[BLYP] Ni3Si4 (10-11) (R-3m), film thickness 9.3 Å: E_vac − E_F = 4.38 eV